monoclinic zirconia, oxygen-site fluorine paired with an oxygen vacancy, charge 0, spin 1/2, on the O site with 4 Zr at a mean 2.21 Å and the O site with 3 Zr at a mean 2.09 Å, about C1 symmetry, nucleus: Zr with 5 O at 2.11 to 2.23 Å and 1 F at 2.23 Å, with the most spin by DD-PBE0 on HSE06 geometries (remark: hardly checked against measurements for such a metal; much of the isotropic part may be the PAW potential's error; the isotropic part is numerically unsure by about 3 MHz; the orbital term is left out, and may be large; the isotropic part lacks core polarization) => isotropic component of the ⁹¹Zr hyperfine tensor 51.7 MHz
amorphous InGaZnO4 of low density (4.75 g/cm³), O atom (neighbours Zn at 2.08 Å (which has 4 O), In at 2.18 Å (6 O), In at 2.19 Å (5 O), In at 2.27 Å (5 O)), defect-free, quenched sample 3, 1 eV broadening, energy scale calibrated to ZnO's measured peak by r2SCAN with half a core hole (remark: not checked against measurements; a learned potential made the glass) => O K-edge σ$_{abs}$ at peak 1 of 3 1.25 Mb, O K-edge XAS peak cross-section (peak 2 of 3) 0.86 Mb, O K-edge NEXAFS cross section at the 3rd of 3 maxima 0.89 Mb
amorphous SiO2 with 4.1 OH per nm², band of the O-H stretch of OH bonded to Si (2 modes per cell) at the reacting site before the step O-H* + Si(nPr)Cl3 → O-Si(nPr)Cl2* + HCl, 1.5 nm² cell by PBEsol (remark: not checked against measurements; one small patch, and a learned potential made the glass; rough, from few k-points) => I$_{IR}$ per cell (in-plane, x + y) 160 km/mol
H2S adsorbed on GaN(0001), with three Cl for every four top Ga atoms, coverage 0.95 per nm², intact by RPBE-D3//r2SCAN+rVV10 (remark: not checked against measurements; the slab has an unscreened polarization field; a bond of the surface opens) => adsorption energy E$_{ads}$ (negative = exothermic) -0.36 eV
bare W(110), surface W atom (bonded to 10 W, and to Zn of the adsorbate; level with the adsorbate-free surface's top heavy atom; one of 3 alike) beside reacted ZnEt2 (split into C2H5Zn (on W) and C2H5 (on W)), coverage 0.88 per nm² by r2SCAN+rVV10 (remark: other products may be lower) => min. W-W bond distance 2.67 Å, upper end of the W–W bond-length range 3.19 Å, distance from surface W to the bonded Zn atom of the adsorbate 2.71 Å
the reaction cyclo[C(C(CH2)2)CCHC(CH3)CHCH]* + O* → cyclo[C(C(CH)(CH2))CCHC(CH3)CHCH]* + OH* on Ru(10-15) by r2SCAN+rVV10//rev-vdW-DF2 (remark: the same calculation in rev-vdW-DF2 missed its lab check) => E$_{TS}$ − E$_{IS}$, with the reactants adsorbed separately as the initial state 1.49 eV
clean (100) surface of germanium with p(2×2) ordering of buckled dimers by HSE06 ΔSCF on r2SCAN+rVV10 geometries (remark: a 3p hole stands in for the 3d one) => binding energy E$_{b}$ of the 3d5/2 level of interior germanium approximately 4 Å deep (with respect to the vacuum level, aligned to one measured peak) 33.82 eV
amorphous Al2O3 with 7.2 OH per nm², F atom (bonded to Al of the surface; accepting an H bond from O; one of 2 alike) of reacted ClF3 (split into ClFO (with O from the slab, with no bond to the surface) and 2 × F (on Al)), coverage 0.90 per nm² by r2SCAN ΔSCF on r2SCAN+rVV10 geometries (remark: not checked against measurements; one small patch, and a learned potential made the glass; the surface is metastable, as it has a lower form; other products may be lower) => F 1s CLS w.r.t. site-averaged Cl-bound F in ClF$_{3}$(g) -4.20 eV, initial-state part of the F 1s shift (relative to F bonded to Cl in gaseous ClF3, the mean over its unlike such atoms) -3.25 eV, final-state (screening) part of the F 1s shift (relative to F bonded to Cl in gaseous ClF3, the mean over its unlike such atoms) -0.95 eV
4H-SiC(0001), with one OH on each top Si atom, after replacing 6.1 OH per nm² by Cl, reaction OH(surface) + HCl(g) → Cl(surface) + H2O(g), 0.98 nm² cell by (RPA+rSE)@PBEsol//r2SCAN+rVV10 (remark: r2SCAN+rVV10 missed its lab check on metals; on the hexagonally stacked one of this polytype's two terraces; the starting surface has a lower form) => average reaction energy from zero to this coverage 0.46 eV
t-Hf$_{0.5}$Zr$_{0.5}$O$_{2}$:Mg (P42/nmc) with 6.25% Mg on the cation sublattice and 3.12% charge-compensating V_O on the O sublattice, Hf$_{15}$Zr$_{15}$Mg$_{2}$O$_{62}$ SQS supercell, one configuration, matched to the polar phase's (111) plane at +2% biaxial strain, own lowest-energy orientation by HSE06 on r2SCAN+rVV10 geometries (remark: not checked against measurements; the tetragonal cell is distorted, and is tetragonal only on average) => calculated energy band gap (counting any defect levels) 5.60 eV
Mo3Si (Pm-3n), 0.2 at.% excess Si by RPBE + transition-state theory with r2SCAN vibrations (remark: the same calculation in r2SCAN missed its lab check on diffusion in compounds; a lower path may exist) => Arrhenius activation energy of the mass-transport diffusion coefficient of complete formula units (not a tracer coefficient) at 300 °C 2.74 eV, log10 D of whole formula units (D in cm²/s, net transport, not tracer) at 100 °C -41.4, log10 D of whole formula units (D in cm²/s, net transport, not tracer) at 300 °C -28.4, log10 D of whole formula units (D in cm²/s, net transport, not tracer) at 400 °C -24.9
(Sr, W) co-doped monoclinic ZrO$_{2}$ (P21/c) with 3.12% Sr and 3.12% W on the cation sites, stress-free, Zr$_{30}$SrWO$_{64}$ SQS supercell, one configuration by LDA (remark: not checked against measurements) => mean electronic dielectric constant 5.36